First-principles data

monoclinic ordered Sn2Se0.5S2.5 (C2/m, No. 12) was studied in r2SCAN+rVV10, where its band centre from the Fermi level (filled shells, S 3p) equals -3.41 eV. Within r²SCAN, orthorhombic Cr3NiB3 (Cmcm, No. 63) is found to have a nearest neighbours (B–B) of 1.76 Å, a nearest neighbours (Ni–B) of 2.00 Å and a nearest neighbours (Cr–B) of 2.16 Å. Within r²SCAN, tetragonal SrPd2ZnAl (I-4m2, No. 119) is found to have an absorption of a small sphere in water (400 to 700 nm) of 30 μm²/μm³ and an absorption of a small sphere in water (700 to 1350 nm) of 3.6 μm²/μm³. Within r²SCAN, orthorhombic CrNiSi (Pnma, No. 62) is found to have a mean Bader basin volume (Cr) of 10.8 Å³, a mean Bader basin volume (Ni) of 12.8 Å³ and a mean Bader basin volume (Si) of 13.3 Å³. TlCaVCl6 (P312) was studied in r2SCAN+U+rVV10, where its hole mass (in the ab plane) equals 2.8 m_e and its hole mass (along c) equals 1.1 m_e. tetragonal Rb2(N3)I (P4/mbm, No. 127) was studied in r2SCAN+rVV10, where its calculated band gap equals 4.72 eV. Within r²SCAN, Ba2BiZnO6 (Fm-3m) is found to have a plasma frequency of 2.33 eV, a rms Fermi velocity of 2.34 ×10⁵ m/s, a resistivity times mean free path of 23.4 ×10⁻¹⁶ Ω m² and a spin polarisation of current of -94 %. Na3SiTe3 (P21/c) was studied in r2SCAN+rVV10 shifted to the HSE06 gap, where its calculated onset above band gap equals 0.12 eV, its onset of direct absorption at 10 per μm equals 3.12 eV, its direct absorption at 589 nm equals 0.00 per μm and its efficiency of an ideal solar cell 0.5 μm thick by direct absorption equals 6.7 %. Within r2SCAN+U, rhombohedral Ba2CaNi3F12 (R-3m, No. 166) is found to have a mean electron effective mass of 6.20 m_e. Within r²SCAN, orthorhombic La2Ni2In (Cmmm, No. 65) is found to have a quadrupole coupling size (Ni) of 24.9 MHz, a highest NQR line (Ni) of 12.9 MHz, a field gradient Vzz (In) of -9.16 ×10²¹ V/m², a field gradient's asymmetry (In) of 0.43, a quadrupole coupling size (In) of 171 MHz and a highest NQR line (In) of 28.1 MHz. Within r²SCAN, monoclinic SrLaC4 (C2/m, No. 12) is found to have a daylight through a 10 nm film of 95 %, a width of hyperbolic range of 0.11 eV and a mean interband ε2 from 800 to 2500 nm of 6.3. Within r²SCAN, LaCo2Ga3 (Cmcm) is found to have a states at the Fermi level per eV per atom of its element (La 5d) of 0.41, a states at the Fermi level per eV per atom of its element (La 4f) of 0.042, a states at the Fermi level per eV per atom of its element (Co 3d) of 0.47, a states at the Fermi level per eV per atom of its element (Ga 4s) of 0.010 and a states at the Fermi level per eV per atom of its element (Ga 4p) of 0.12. Within r2SCAN shifted to the HSE06 gap+SOC, α-UOF4 is found to have an onset of direct absorption at 1 per μm of 4.40 eV, a calculated onset above band gap of 0.07 eV, an onset of direct absorption at 10 per μm of 5.49 eV, a direct absorption at 589 nm of 0.00 per μm and an efficiency of an ideal solar cell 0.5 μm thick by direct absorption of 0.0 %. Within r2SCAN+rVV10, Ag2CdGeTe3Se (Cm) is found to have a band centre from the valence band top (filled shells, Se 4p) of -3.25 eV. NaYbP2S6 (P-1) was studied in r2SCAN+rVV10, where its magnetisation equals 0.013 T and its spin polarisation at Fermi level equals -79 %. Within r²SCAN, YIn2 (P6/mmm) is found to have a colour CIELAB (L*) of 81, a colour CIELAB (a*) of -3, a colour CIELAB (b*) of 3 and a colour CIELAB (C*) of 4. monoclinic Tl2TbHoS4 (P2/m, No. 10) was studied in r2SCAN+rVV10 (remark: 4f levels left out), where its energy above hull equals 0.0 meV/atom, its density equals 6.97 g/cm³ and its formation energy with spin-orbit coupling equals -1.701 eV/atom. Within r2SCAN+rVV10 shifted to the HSE06 gap, monoclinic C10H14O2 (P21/c, No. 14) is found to have a refractive index at long wavelengths of 1.70, an electronic permittivity of 2.89, a refractive index at 589 nm of 1.74, a birefringence at long wavelengths of 0.166, a birefringence at 589 nm of 0.193 and a Abbe number of 25. Within r²SCAN, PtZn2 (Cmcm) is found to have an elastic constant (C44) of 79.5 GPa, an elastic constant (C55) of 86.2 GPa and an elastic constant (C66) of 68.3 GPa. orthorhombic Sn2Te3 (Pnma, No. 62) was studied in r2SCAN+rVV10, where its formation energy equals -0.19 eV/atom. tetragonal Ba2Ag4GeBi3 (P-4m2, No. 115) was studied in r2SCAN+rVV10, where its permittivity at 633 nm (ε1) equals 5.0 and its permittivity at 633 nm (ε2) equals 11. tetragonal Ca2MgPt3Ga4 (P-4m2, No. 115) was studied in r²SCAN, where its volume equals 19.2 Å³/atom. NaNdGa4S8 (Fddd) was studied in r²SCAN, where its mean Bader basin volume (Na) equals 10.2 Å³, its mean Bader basin volume (Nd) equals 19.5 Å³, its mean Bader basin volume (Ga) equals 12.2 Å³ and its mean Bader basin volume (S) equals 29.0 Å³. Within r²SCAN, ScRhP (P21/m) is found to have a colour CIELAB (L*) of 74, a colour CIELAB (a*) of -2, a colour CIELAB (b*) of -1 and a colour CIELAB (C*) of 2.